formula & symmetry & system & method & remark & substitution energy [eV] \\
\hline
CsRbAuP & Amm2, no. 38 & S replacing P (6-fold site), substitution level 1/8 & r2SCAN+D3(BJ) & doubtful & -0.42 \\
shortite Na$_{2}$Ca$_{2}$C$_{3}$O$_{9}$ & - & Ge replacing C (site 1 of 2), substitution level 1/6 & r2SCAN+rVV10 & - & 1.66 \\
RbAg$_{2}$PS$_{2}$Se$_{2}$ & C2, no. 5 & Zn replacing Ag, substitution level 1/8 & DFT (PBEsol) & - & 0.45 \\
Ga$_{2}$Al$_{2}$N$_{3}$P & R3m, no. 160 & Sc replacing Al (3-fold site), substitution level 1/8 & DFT (PBEsol) & - & -0.76 \\
orthorhombic WMnAl2O8 & Cmmm, No. 65 & Ga substitutional on Al, substituted fraction x = 1/4 & DFT (r2SCAN) & - & 3.12 \\
Y$_{4}$AlS$_{3}$ & Cmmm, no. 65 & Cd replacing Al, substitution level 1/4 & r2SCAN+SOC & doubtful: it includes the strain energy of another functional's geometry & 0.36 \\
Ni3AgCu2Sn2 & P-4m2 & Pt substituting for Ag, 1 in 4 & SCAN+rVV10 & doubtful: it includes the strain energy of another functional's geometry & -1.30 \\
WRh$_{3}$ & P6$_{3}$/mmc, no. 194 & In replacing W, substitution level 1/6 & PET-MAD-S 1.6 (machine-learned potential) & - & 0.04 \\
In$_{3}$AlSb$_{4}$ & I-42m, no. 121 & Cd replacing In (site 2 of 2), substitution level 1/12 & DFT (PBEsol) & - & 0.47 \\
NbPd$_{5}$Al & P4/mmm, no. 123 & Zn replacing Pd (11-fold site), substitution level 1/20 & OFR2 & doubtful: it includes the strain energy of another functional's geometry & 1.67 \\
WC-type NbN & P-6m2 & Ru substituting for Nb, 1 in 18 & hybrid DFT (HSE06) & - & 3.94 \\
AuAg$_{2}$ & P-62m, no. 189 & Pd replacing Au (site 1 of 2), substitution level 1/9 & DFT (r2SCAN) & - & -0.11 \\